1. HfCl(OH) + Cl channel of gas-phase HfCl2(OH) dissociation: r²SCAN-D4//ωB97X-D3(BJ) (remark: not checked against measurements; the spin-orbit correction may lower a closed shell slightly too much) bond dissociation energy at 0 K 5.43 eV
2. bare Ru(0001), surface Ru atom (bonded to H and 9 Ru, and to C of the adsorbate; level with the adsorbate-free surface's top heavy atom; one of 3 alike) beside reacted (benzene)(1,3-cyclohexadiene)ruthenium (split into C12H13Ru (on Ru) and H (on Ru)), coverage 0.99 per nm²: r²SCAN on r²SCAN+rVV10 geometries (remark: other products may be lower) Bader charge of Ru (ground state) 0.02 e, Bader charge of Ru (with the core hole, counting its charge) -0.26 e
3. amorphous SiO2 with 4.1 OH per nm², band of the Hf-N stretch of N bonded to two C and Hf (mixed with the rock of CH3 bonded to C; skeletal bend at N bonded to two C and Hf; the higher in wavenumber of 2 such; one mode per cell) at the reacting site before the step O-H* + O-Hf(NEtMe)3* → (O)2Hf(NEtMe)2* + HNEtMe (earlier: Hf(NEtMe)4 binds at O-H and loses NEtMe as HNEtMe), 1.5 nm² cell: PBEsol (remark: not checked against measurements; one small patch, and a learned potential made the glass; rough, from few k-points) infrared intensity (per cell, summed over both in-plane directions) 4.3 km/mol
4. Al3Sc (space group Pm-3m), Zr substituting for Al at the (111) coherent twin boundary: r²SCAN Bader charge of Zr (on the site nearest the fault plane) 0.51 e, distance from Zr to its nearest atom (on the site nearest the fault plane) 2.849 Å, Bader charge of Zr (far from the fault) 0.52 e, distance from Zr to its nearest atom (far from the fault) 2.887 Å, relaxation volume (far from the fault) 13.6 Å³
5. clean Mo(110) vs. a-Si3N4 bearing 4.3 NH2/nm² and 4.3 NH/nm², initial uptake of MoCl5 after the inhibitor (dimethylamino)trimethylsilane (100 Pa; a full layer wherever it stays), precursor at 10 Pa: transition-state theory on optB88-vdW//r²SCAN+rVV10 (no better than guessing on published processes) (remark: r2SCAN+rVV10 missed its lab check on sticking probabilities; first steps on ideal surfaces, not a film's selectivity; one patch of a glass that a learned potential made; the slab has a lower form; this approach missed its lab check on selectivity; uptake on Mo(110) may be too high; uptake on Si3N4 may be too high) log10 of the uptake rate on Mo(110) over that on Si3N4 (250 °C) 0.0, log10 of the uptake rate on Mo(110) over that on Si3N4 (400 °C) 0.0, log10 of the uptake rate on Mo(110) over that on Si3N4 (550 °C) 0.4
6. O3 adsorbate on hydroxylated hexagonal wurtzite ZnO(10-10) with surface densities of 3.0 nm⁻² terminal OH, 3.0 nm⁻² bridging OH and 3.0 nm⁻² H2O, coverage 0.75 per nm², intact: r²SCAN+rVV10 (remark: the gap nearly closes, so it's sensitive to the cell and method) net Bader charge on the adsorbate -0.16 e, vacuum level shift on adsorption 0.00 eV
7. dissociative electron ionisation of an isolated MoSF molecule giving neutral MoF, S⁺ and 2 outgoing electrons: CCSD(T)//ωB97X-D3(BJ) (remark: not checked against measurements; a large triples correction) thermochemical threshold energy at 0 K 14.92 eV
8. vacancy–impurity pair (Al vacancy, O on the N site) at the 180° (21-30) domain wall in wurtzite-phase AlN, an IDB* with a kink every 2½ cells, whose step moves those kinks, charge -2, defect at (0.333, 0.667, 0) and (-0.333, 0.333, 0) of the non-polar parent's cell, one defect per 82 Å² of wall: PBEsol on r²SCAN+rVV10 geometries (remark: not checked against measurements; uncorrected for its images' field, which can attract the wall) binding energy to the wall (positive if they attract) 0.569 eV, size of its energy difference between the two domains 0.000 eV
9. 6.25 cat% Sr-doped t-HfO2 (P42/nmc) with charge-compensating vacancies on 3.12% of the oxygen sites and dopants filling, one after another, neighboring cation layers normal to the polar-phase b axis, stress-free, Hf30Sr2O62 cell: r²SCAN (remark: the same calculation in r2SCAN+rVV10 missed its lab check; the tetragonal cell is distorted, and is tetragonal only on average) mean static permittivity (at fixed strain) 30.2, lowest principal static permittivity (at fixed strain) 24.8, middle principal static permittivity (at fixed strain) 26.9, highest principal static permittivity (at fixed strain) 39.0
10. single N-for-O substitution in an amorphous oxide with cation composition In:Ga:Zn = 2:1:1, at an O site originally bonded to In at 2.02 Å, In at 2.06 Å, In at 2.12 Å: HISS (remark: a learned potential made the glass; not checked against measurements, and a related check on crystals missed; one site in one model) reaction energy of filling the O vacancy (negative if favourable) (from ½N2, charge 0 when empty and -1 when filled, Fermi level at the conduction band minimum) 1.07 eV, reaction energy of filling the O vacancy (negative if favourable) (from ½N2, charge +2 when empty and -1 when filled, Fermi level at the conduction band minimum) 0.01 eV
11. otherwise H-covered Si(110), reaction Ge2H6(g) → Ge2H5* + H* (dissociative adsorption) at two bonded surface atoms (bare Si and bare Si), 1.25 nm² cell: transition-state theory on RPBE//r²SCAN+rVV10 (remark: r2SCAN+rVV10 missed its lab check on barriers) log10 of the rate of crossing the barrier in s⁻¹ (from the gas at 1 Torr, per free site, 400 °C) -1.6, log10 of the rate of crossing the barrier in s⁻¹ (from the gas at 1 Torr, per free site, 600 °C) -0.8, log10 of the rate of crossing the barrier in s⁻¹ (from the gas at 1 Torr, per free site, 800 °C) -0.3, log10 of the rate of crossing the barrier in s⁻¹ (from the gas at 1 Torr, per free site, 1000 °C) 0.1
12. amorphous mixed oxide of indium, gallium and zinc in the atomic proportions 1:3:2, O atom (bonded to 1 In and 2 Ga; 3.99 Å from the defect) at an O vacancy holding one H (charge +1; as H on metal; the missing O was bonded to 2 In, 1 Ga and 1 Zn; nearest metals In at 2.1 Å, In at 2.2 Å, Ga at 2.2 Å, Zn at 2.6 Å and Zn at 3.6 Å): LAK on r²SCAN geometries (remark: such values missed their lab check; a learned potential made the glass) quadrupole coupling C_Q of ¹⁷O 4.19 MHz